According to r²SCAN+rVV10, an unsupported 6-cation-layer Hf₀.₅Zr₀.₅O₂ (110) slab cleaved from the tetragonal P42/nmc phase (indexed using lattice parameters 3.6, 3.6 and 5.2 Å, alternating planes of hafnium and zirconium, uptake of 2 NH₃ per 26 Å² cell on each face) (remark: not checked against measurements; it may have no barrier to the lower form; only metastable) has a mean cation Bader charge QB in cation layer 1 from the surface, averaged over the upper and lower faces of 2.62 e, a mean cation Bader charge QB in cation layer 2 from the surface, averaged over the upper and lower faces of 2.67 e and a mean cation Bader charge QB in cation layer 3 from the surface, averaged over the upper and lower faces of 2.68 e.

According to r²SCAN+rVV10, a Pca2_1 HfO₂ (011) slab in vacuum (8 cation layers) (polar along c, each face carrying 4 H₂O per 37 Å² cell, with 1 H⁺ fewer on the positive face and 1 more on the negative face) (remark: not checked against measurements) has a mean cation q_Bader (cation layer 1 from the +P face) of 2.65 e, a mean cation q_Bader (cation layer 2 from the +P face) of 2.67 e, a mean cation q_Bader (cation layer 3 from the +P face) of 2.66 e, a mean cation q_Bader (cation layer 4 from the +P face) of 2.66 e, a mean cation q_Bader (cation layer 5 from the +P face) of 2.66 e and a mean cation q_Bader (cation layer 6 from the +P face) of 2.66 e.

According to r²SCAN+rVV10, an m-ZrO₂ (001) slab in vacuum (P21/c, 6 cation layers) (after adsorption of 1 NH₃ per 27 Å² on each of the two surfaces) (remark: not checked against measurements) has a mean cation Bader charge QB in cation layer 1 from the surface, averaged over the upper and lower faces of 2.62 e, a mean cation Bader charge QB in cation layer 2 from the surface, averaged over the upper and lower faces of 2.67 e and a mean cation Bader charge QB in cation layer 3 from the surface, averaged over the upper and lower faces of 2.67 e.